Computed values

barium magnesium bismuth fluoride (BaMgBiF) (#129) by PET-MAD-S 1.6 (machine-learned potential) -> atomic volume 27.0 Å3/atom
K3Rb3OTe2 (#42) by MS0 -> atomic volume 36.7 Å3/atom